Computed values

transition-state theory on optB88-vdW//r2SCAN+rVV10 run on clean tungsten (110) surface, (cyclopentadienyl)tris(dimethylamido)hafnium adsorbed on a full inhibitor layer of butanoic acid (bound by nPrCOOH → C4H7O* + O* + ½ H2; 4.0 per nm²), 1.48 nm² of surface per supercell (remark: not checked against measurements; with estimated vibrations) finished: Arrhenius parameter Ea of molecular desorption at 250 °C = 1.21 eV, base-10 logarithm of the rate constant for desorption of the intact molecule in s⁻¹ at 150 °C = 4.6, base-10 logarithm of the rate constant for desorption of the intact molecule in s⁻¹ at 250 °C = 7.4, base-10 logarithm of the rate constant for desorption of the intact molecule in s⁻¹ at 350 °C = 9.3
transition-state theory on r2SCAN+rVV10 run on clean ruthenium (0001) surface, TiCl4 adsorbed on a full inhibitor layer of acetylacetone (enol) (bound by Hacac → C5H7O2* + ½ H2; 2.5 per nm²), less one molecule per cell,, 1.57 nm² of surface per supercell (remark: not checked against measurements; with estimated vibrations) finished: Arrhenius parameter Ea of molecular desorption at 250 °C = 1.38 eV, log10(ν_des / s⁻¹) for desorption of the intact molecule at 250 °C = 17.5, base-10 logarithm of the rate constant for desorption of the intact molecule in s⁻¹ at 150 °C = 1.1, base-10 logarithm of the rate constant for desorption of the intact molecule in s⁻¹ at 250 °C = 4.3, base-10 logarithm of the rate constant for desorption of the intact molecule in s⁻¹ at 350 °C = 6.4
transition-state theory on rev-vdW-DF2//r2SCAN+rVV10 run on clean molybdenum (110) surface, bis(tert-butylimido)bis(dimethylamido)molybdenum adsorbed on a full inhibitor layer of (dimethylamino)trimethylsilane (bound by SiMe3(NMe2) → SiC5H14N* + ½ H2; 2.0 per nm²), 1.54 nm² of surface per supercell (remark: not checked against measurements; the inhibitors move aside, over an unknown barrier; with estimated vibrations) finished: Arrhenius parameter Ea of molecular desorption at 250 °C = 0.96 eV, base-10 logarithm of the rate constant for desorption of the intact molecule in s⁻¹ at 150 °C = 8.2, base-10 logarithm of the rate constant for desorption of the intact molecule in s⁻¹ at 250 °C = 10.4, base-10 logarithm of the rate constant for desorption of the intact molecule in s⁻¹ at 350 °C = 11.9
transition-state theory on optB88-vdW//r2SCAN+rVV10 run on amorphous SiO2 with 4.1 OH per nm², Mo(CO)6 adsorbed on a full inhibitor layer of butyltrihydroxysilane (bound by Si(nBu)(OH)3 + H* → SiC4H11O2* + H2O; 2.8 per nm²), less one molecule per cell,, 1.45 nm² cell (remark: not checked against measurements; one patch of a glass that a learned potential made; the slab has a lower form; with estimated vibrations) finished: Arrhenius parameter Ea of molecular desorption at 250 °C = 0.93 eV, base-10 logarithm of the rate constant for desorption of the intact molecule in s⁻¹ at 150 °C = 5.3, base-10 logarithm of the rate constant for desorption of the intact molecule in s⁻¹ at 250 °C = 7.4, base-10 logarithm of the rate constant for desorption of the intact molecule in s⁻¹ at 350 °C = 8.9
transition-state theory on r2SCAN+rVV10 run on clean copper (111) surface, Hf(NO3)4 adsorbed on a full inhibitor layer of acetic acid (bound by AcOH → C2H3O2* + ½ H2; 6.7 per nm²), 1.48 nm² of surface per supercell (remark: not checked against measurements; the adsorbed precursor has a lower state, perhaps behind a barrier; with estimated vibrations) finished: Arrhenius parameter Ea of molecular desorption at 250 °C = 0.52 eV, log10(ν_des / s⁻¹) for desorption of the intact molecule at 250 °C = 17.7, base-10 logarithm of the rate constant for desorption of the intact molecule in s⁻¹ at 150 °C = 11.4, base-10 logarithm of the rate constant for desorption of the intact molecule in s⁻¹ at 250 °C = 12.6
transition-state theory on optB88-vdW//r2SCAN+rVV10 run on amorphous Si3N4 with 4.3 NH2 and 4.3 NH per nm², Mo(C6H6)2 adsorbed, 1.16 nm² cell (remark: not checked against measurements; a structure isn't fully relaxed; one patch of a glass that a learned potential made; the slab has a lower form) finished: Arrhenius parameter Ea of molecular desorption at 250 °C = 0.81 eV, base-10 logarithm of the rate constant for desorption of the intact molecule in s⁻¹ at 150 °C = 7.1, base-10 logarithm of the rate constant for desorption of the intact molecule in s⁻¹ at 250 °C = 8.9, base-10 logarithm of the rate constant for desorption of the intact molecule in s⁻¹ at 350 °C = 10.2, base-10 logarithm of the rate constant for desorption of the intact molecule in s⁻¹ at 450 °C = 11.0
transition-state theory on r2SCAN+rVV10 run on clean TiN(100) surface, WF6 adsorbed on a full inhibitor layer of aniline (bound by aniline → C6H6N* + ½ H2; 4.5 per nm²), less one molecule per cell,, 1.78 nm² of surface per supercell (remark: not checked against measurements; it binds more strongly between the inhibitors; the adsorbed precursor is ionized, so this holds only at about one per cell; with estimated vibrations) finished: Arrhenius parameter Ea of molecular desorption at 400 °C = 0.59 eV, log10(ν_des / s⁻¹) for desorption of the intact molecule at 400 °C = 15.5, base-10 logarithm of the rate constant for desorption of the intact molecule in s⁻¹ at 250 °C = 9.7, base-10 logarithm of the rate constant for desorption of the intact molecule in s⁻¹ at 400 °C = 11.1, base-10 logarithm of the rate constant for desorption of the intact molecule in s⁻¹ at 550 °C = 11.8
transition-state theory on rev-vdW-DF2//r2SCAN+rVV10 run on hydroxylated monoclinic ZrO2(-111), with 4.5 bridging OH per nm², H2O adsorbed on a full inhibitor layer of aniline (bound by aniline + OH* → C6H6N* + H2O; 2.3 per nm²), 1.33 nm² cell (remark: r2SCAN+rVV10 missed its lab check on layers' densities and losses) finished: Arrhenius parameter Ea of molecular desorption at 250 °C = 0.71 eV, base-10 logarithm of the rate constant for desorption of the intact molecule in s⁻¹ at 150 °C = 7.8, base-10 logarithm of the rate constant for desorption of the intact molecule in s⁻¹ at 250 °C = 9.4, base-10 logarithm of the rate constant for desorption of the intact molecule in s⁻¹ at 350 °C = 10.5, base-10 logarithm of the rate constant for desorption of the intact molecule in s⁻¹ at 450 °C = 11.2
transition-state theory on optB88-vdW//r2SCAN+rVV10 run on amorphous Al2O3 with 7.2 OH per nm², H2 adsorbed on a full inhibitor layer of methanethiol (bound by MeSH + OH* → CH3S* + H2O; 4.5 per nm²), 1.11 nm² cell (remark: r2SCAN+rVV10 missed its lab check on layers' densities and losses; one patch of a glass that a learned potential made; the slab has a lower form) finished: Arrhenius parameter Ea of molecular desorption at 250 °C = 0.04 eV, base-10 logarithm of the rate constant for desorption of the intact molecule in s⁻¹ at 150 °C = 12.4, base-10 logarithm of the rate constant for desorption of the intact molecule in s⁻¹ at 250 °C = 12.5, base-10 logarithm of the rate constant for desorption of the intact molecule in s⁻¹ at 350 °C = 12.5, base-10 logarithm of the rate constant for desorption of the intact molecule in s⁻¹ at 450 °C = 12.6
transition-state theory on optB88-vdW//r2SCAN+rVV10 run on a-HfO2 (6.7 OH/nm²), tetrakis(tert-butoxo)hafnium adsorbed on a full inhibitor layer of acetylacetone (enol) (bound by Hacac + OH* → C5H7O2* + H2O; 3.3 per nm²), 1.19 nm² of surface per supercell (remark: not checked against measurements; crowded by its periodic images; one patch of a glass that a learned potential made; with estimated vibrations) finished: Arrhenius parameter Ea of molecular desorption at 250 °C = 1.35 eV, base-10 logarithm of the rate constant for desorption of the intact molecule in s⁻¹ at 150 °C = 4.7, base-10 logarithm of the rate constant for desorption of the intact molecule in s⁻¹ at 250 °C = 7.8, base-10 logarithm of the rate constant for desorption of the intact molecule in s⁻¹ at 350 °C = 9.9
transition-state theory on HSE06-D3(BJ)//r2SCAN+rVV10 run on a-Ta2O5 (4.7 OH/nm²), MoCl5 adsorbed on a full inhibitor layer of acetylacetone (enol) (bound by Hacac + OH* → C5H7O2* + H2O; 3.1 per nm²), less one molecule per cell,, 1.27 nm² of surface per supercell (remark: not checked against measurements; one patch of a glass that a learned potential made; the slab has a lower form; with estimated vibrations) finished: Arrhenius parameter Ea of molecular desorption at 400 °C = 1.53 eV, base-10 logarithm of the rate constant for desorption of the intact molecule in s⁻¹ at 250 °C = 2.5, base-10 logarithm of the rate constant for desorption of the intact molecule in s⁻¹ at 400 °C = 5.8, base-10 logarithm of the rate constant for desorption of the intact molecule in s⁻¹ at 550 °C = 7.9
transition-state theory on HSE06-D3(BJ)//r2SCAN+rVV10 run on amorphous MoO3 surface bearing 4.1 OH groups per square nanometer, a model of the native oxide on Mo metal, HfCl4 adsorbed on a full inhibitor layer of butanethiol (bound by BuSH + OH* → C4H9S* + H2O; 4.1 per nm²), less one molecule per cell,, 1.46 nm² of surface per supercell (remark: not checked against measurements; one patch of a glass that a learned potential made; with estimated vibrations) finished: Arrhenius parameter Ea of molecular desorption at 250 °C = 1.31 eV, base-10 logarithm of the rate constant for desorption of the intact molecule in s⁻¹ at 150 °C = 2.2, base-10 logarithm of the rate constant for desorption of the intact molecule in s⁻¹ at 250 °C = 5.2, base-10 logarithm of the rate constant for desorption of the intact molecule in s⁻¹ at 350 °C = 7.2
transition-state theory on HSE06-D3(BJ)//r2SCAN+rVV10 run on amorphous TiO2 with 4.1 OH per nm², bis(2,4-dimethylpentadienyl)ruthenium adsorbed, 1.46 nm² cell (remark: not checked against measurements; one patch of a glass that a learned potential made) finished: Arrhenius parameter Ea of molecular desorption at 250 °C = 1.40 eV, base-10 logarithm of the rate constant for desorption of the intact molecule in s⁻¹ at 150 °C = 1.0, base-10 logarithm of the rate constant for desorption of the intact molecule in s⁻¹ at 250 °C = 4.2, base-10 logarithm of the rate constant for desorption of the intact molecule in s⁻¹ at 350 °C = 6.4, base-10 logarithm of the rate constant for desorption of the intact molecule in s⁻¹ at 450 °C = 7.9
transition-state theory on rev-vdW-DF2//r2SCAN+rVV10 run on bare Co(0001), MoCl5 adsorbed on a full inhibitor layer of acetic acid (bound by AcOH → C2H3O2* + ½ H2; 6.8 per nm²), 1.47 nm² cell (remark: not checked against measurements; each molecule is taken to wait as the bound ion; the adsorbed precursor is ionized, so this holds only at about one per cell; with estimated vibrations) finished: Arrhenius parameter Ea of molecular desorption at 400 °C = 1.18 eV, base-10 logarithm of the rate constant for desorption of the intact molecule in s⁻¹ at 250 °C = 5.4, base-10 logarithm of the rate constant for desorption of the intact molecule in s⁻¹ at 400 °C = 8.0, base-10 logarithm of the rate constant for desorption of the intact molecule in s⁻¹ at 550 °C = 9.6